Simulation summary

Heusler Ru2MnGa (Fm-3m) by r2SCAN => formation energy -0.3 eV/atom
L12 ScAl3 (Pm-3m) by r2SCAN+D3 => volume 17 Å³/atom